Simulation summary

| formula | symmetry | theory | result |
|---|---|---|---|
| Cu2MoTe4 | I-42m | r²SCAN+rVV10 | incompressibility 27 GPa |
| Fe2RhPd5 | Pbam | r2SCAN | total magnetic moment per atom 1.20 μB per atom |
| Sr2LaSbO6 | R-3 | HSE06 | calculated bandgap 5.57 eV |
| LaV3O9 | P2_1/m | r²SCAN shifted to the HSE06 gap | static refractive index n(0) 2.12; electronic part of the relative permittivity (εel) 4.49; refractive index at 589 nm 2.19; double refraction at long wavelengths 0.131; optical anisotropy Δn (589 nm) 0.147; Abbe number Vd 23 |
| Sr2RuGa3 | P6_3/mmc | r2SCAN | σ_abs/V for a small spherical nanoparticle in water at λ = 400–700 nm 18 μm²/μm³; σ_abs/V for a small spherical nanoparticle in water at λ = 700–1350 nm 5.8 μm²/μm³ |
| La3Ni8Zn | R3m | r2SCAN | CIELAB lightness 79; CIE a* 0.00; b* value 2; chroma C* 2 |
| KAgNpBr6 | P-31c | r²SCAN+U | Bader partial charge averaged over K sites 0.87 e; Bader partial charge averaged over Ag sites 0.56 e; Bader partial charge averaged over Np sites 2.20 e; Bader partial charge averaged over Br sites -0.60 e |
| Li7W5O16 | P1 | r²SCAN+U | W–O nearest-neighbor distance 1.76 Å; Li–O nearest-neighbor distance 1.83 Å |